| Compound | Functional | Remark | log10 of the desorption rate constant in s⁻¹ at 200 °C | log10 of the desorption rate constant in s⁻¹ at 300 °C | log10 of the desorption rate constant in s⁻¹ at 400 °C |
|---|---|---|---|---|---|
| SiH2F2 on the (321) surface of molybdenum | detailed balance with unit sticking on optB88-vdW//rev-vdW-DF2 | the same calculation in rev-vdW-DF2 missed its lab check on binding energies; some starts fell apart, so it may be short-lived | -4.0 | -0.4 | 2.0 |